Calculated properties

formula, space group, system, functional, result
Ba4GeP, P4/mmm, applied [110]–[001] shear of +5.4%, r2SCAN+SOC, DOS within ~0.2 eV of E_F 0.627 states/eV per atom; energy difference ΔE with respect to the unstrained lattice 2.694 meV/atom; shear stress component 0.403 GPa
FeGeO3, Pmma, -, rVV10, DOS within ~0.2 eV of E_F 0.405 states/eV per atom; electron spin polarization in an energy window around E_F -91.61 %; Hill shear modulus 24.73 GPa; Young's modulus (Voigt–Reuss–Hill average) 66.45 GPa; largest local magnetic moment (spin contribution) 3.486 μB; VRH Poisson's ratio 0.343
SnGe, P-6m2, +0.75% uniaxial strain along [0001], r2SCAN meta-GGA, DOS within ~0.2 eV of E_F 0.024 states/eV per atom; energy difference ΔE with respect to the unstrained lattice 0.579 meV/atom; uniaxial tensile stress (negative in compression) 0.882 GPa
Ba4MgSn, P4/mmm, -, WC+SOC, DOS within ~0.2 eV of E_F 0.820 states/eV per atom
cubic BaOsO3, -, -, GGA-PBEsol, DOS within ~0.2 eV of E_F 0.822 states/eV per atom
Zr5TiSn2, I4/mmm, +3% shear strain between [001] and [110], AM05, DOS within ~0.2 eV of E_F 1.220 states/eV per atom; energy difference ΔE with respect to the unstrained lattice 4.435 meV/atom; shear stress component 2.261 GPa
WRu2Ag, Cmcm, using the WRu2Ir cell parameters, r2SCAN+SOC, DOS within ~0.2 eV of E_F 0.875 states/eV per atom
AuCu3-type YTl3, -, -, HSE06 hybrid DFT, DOS within ~0.2 eV of E_F 0.407 states/eV per atom; avg. Fermi velocity v_F 8.055 10⁵ m/s